{"formula": "Ba2AgO4", "sg": "I4/mmm", "case": "(001) surface, 19.3 Å film", "xc": "DFT-r2SCAN", "specific surface energy [J m-2]": 0.52}
{"formula": "LaRhSn3(100)", "sg": "I4mm", "case": "7.1 Å film", "xc": "DFT-HSE06", "remark": "doubtful: it includes the strain energy of another functional's geometry", "specific surface energy [J m-2]": 0.86}
{"formula": "YCuSi3(100)", "sg": "P2/m", "case": "7.9 Å film", "xc": "PET-MAD-S 1.6 (machine-learned potential)", "specific surface energy [J m-2]": 1.31}
{"formula": "Ti2VGe2(100)", "sg": "P4/mbm", "case": "9.8 Å film", "xc": "SevenNet-0 (machine-learned potential)", "specific surface energy [J m-2]": 2.15}
{"formula": "ZrCuGa", "sg": "P-6m2", "case": "(11-20) surface, 6.2 Å film", "xc": "MACE-MPA-0 (machine-learned potential)", "specific surface energy [J m-2]": 1.62}
{"formula": "MgCu2SiSe3Te(010)", "sg": "Cm", "case": "4.1 Å film", "xc": "PET-OMat-S (machine-learned potential)", "specific surface energy [J m-2]": 0.36}
{"formula": "HfWS4(100)", "sg": "P21", "case": "16.9 Å film", "xc": "DFT (LDA)", "remark": "doubtful: it includes the strain energy of another functional's geometry", "specific surface energy [J m-2]": 0.75}
{"formula": "Ag3Cu2Al3", "sg": "P3m1", "case": "(11-20) surface, 4.3 Å film", "xc": "DFT (LDA)", "remark": "doubtful: it includes the strain energy of another functional's geometry", "specific surface energy [J m-2]": 1.49}
{"formula": "Sc3Zn4Si2(10-10)", "sg": "P-62m", "case": "16.7 Å film", "xc": "DFT-PBEsol", "specific surface energy [J m-2]": 1.71}
{"formula": "Sc4Ga2O(100)", "sg": "I4/mmm", "case": "8.4 Å film", "xc": "SevenNet-l3i5 (machine-learned potential)", "specific surface energy [J m-2]": 0.99}
{"formula": "Ga2AlPAs2(010)", "sg": "Imm2", "case": "5.9 Å film", "xc": "DFT-PBEsol", "specific surface energy [J m-2]": 0.84}
{"formula": "MgSc2Sn2(100)", "sg": "P4/mbm", "case": "3.7 Å film", "xc": "DFT (LDA)", "remark": "doubtful: it includes the strain energy of another functional's geometry", "specific surface energy [J m-2]": 1.28}
{"formula": "VW8Mo4(10-11)", "sg": "R-3m", "case": "7.6 Å film", "xc": "DFT-PBEsol", "specific surface energy [J m-2]": 3.87}
{"formula": "Rb2TiBr4I2(110)", "sg": "C2/m", "case": "12.4 Å film", "xc": "SCAN+rVV10", "remark": "doubtful: it includes the strain energy of another functional's geometry", "specific surface energy [J m-2]": 0.13}
{"formula": "Ti2Nb(001)", "sg": "I4/mmm", "case": "13.1 Å film", "xc": "r2SCAN+SOC", "specific surface energy [J m-2]": 1.68}
{"formula": "Sr2TeH2(100)", "sg": "I4/mmm", "case": "12.3 Å film", "xc": "optB88-vdW", "remark": "doubtful: it includes the strain energy of another functional's geometry", "specific surface energy [J m-2]": 1.04}
{"formula": "Tl2CdGeS4(100)", "sg": "I-42m", "case": "7.7 Å film", "xc": "DFT-HSE06", "specific surface energy [J m-2]": 0.13}
{"formula": "Sr2MnO3F(100)", "sg": "P4/nmm", "case": "3.8 Å film", "xc": "DFT-r2SCAN", "remark": "not the ground state", "specific surface energy [J m-2]": 0.83}
{"formula": "LaPdHg(10-10)", "sg": "P-62m", "case": "6.7 Å film", "xc": "SCAN+rVV10", "remark": "doubtful: it includes the strain energy of another functional's geometry", "specific surface energy [J m-2]": 1.28}
{"formula": "Mg2NF(110)", "sg": "I41/amd", "case": "5.9 Å film", "xc": "DFT-r2SCAN", "specific surface energy [J m-2]": 2.20}
{"formula": "Y2Hf2N3(010)", "sg": "C2/m", "case": "8.4 Å film", "xc": "r2SCAN+SOC", "remark": "doubtful: it includes the strain energy of another functional's geometry", "specific surface energy [J m-2]": 1.94}
{"formula": "CuAl5", "sg": "P4/mmm", "case": "(101) surface, 5.4 Å film", "xc": "vdW-DF3-opt2", "remark": "doubtful: it includes the strain energy of another functional's geometry", "specific surface energy [J m-2]": 1.17}
{"formula": "YZr4N4(001)", "sg": "I4/m", "case": "9.1 Å film", "xc": "HISS", "remark": "doubtful: it includes the strain energy of another functional's geometry", "specific surface energy [J m-2]": 1.63}
{"formula": "eta-AuSn4(001)", "sg": "Ccce", "case": "6.5 Å film", "xc": "optB88-vdW", "remark": "doubtful: it includes the strain energy of another functional's geometry", "specific surface energy [J m-2]": 0.54}
{"formula": "Sr4Sn2Bi5(100)", "sg": "P2/m", "case": "16.0 Å film", "xc": "DFT (LDA)", "remark": "doubtful: it includes the strain energy of another functional's geometry", "specific surface energy [J m-2]": 0.66}
{"formula": "LaRhGe2(001)", "sg": "Cmcm", "case": "4.3 Å film", "xc": "PET-MAD-S 1.6 (machine-learned potential)", "specific surface energy [J m-2]": 1.10}
{"formula": "Pt5Zn", "sg": "P4/mmm", "case": "(110) surface, 9.7 Å film", "xc": "optB88-vdW", "remark": "doubtful: it includes the strain energy of another functional's geometry", "specific surface energy [J m-2]": 1.98}
{"formula": "LaScNi2Sn2", "sg": "P-3m1", "case": "(10-10) surface, 7.6 Å film", "xc": "r2SCAN+SOC", "remark": "doubtful: it includes the strain energy of another functional's geometry", "specific surface energy [J m-2]": 1.62}
{"formula": "Y3ZnGa2(110)", "sg": "P4/mmm", "case": "7.4 Å film", "xc": "DFT-PBEsol", "remark": "doubtful: the cell's symmetry or starting geometry may have kept it from a lower structure", "specific surface energy [J m-2]": 1.20}
{"formula": "Nb3V(110)", "sg": "Fm-3m", "case": "9.1 Å film", "xc": "DFT-PBEsol", "specific surface energy [J m-2]": 2.35}
{"formula": "Ba2Pt4InSn(10-10)", "sg": "P-3m1", "case": "12.0 Å film", "xc": "DFT-PBEsol", "specific surface energy [J m-2]": 1.26}
{"formula": "PbMn2Cl6(11-20)", "sg": "P-31m", "case": "9.7 Å film", "xc": "r2SCAN+rVV10", "remark": "doubtful: it includes the strain energy of another functional's geometry", "specific surface energy [J m-2]": 0.36}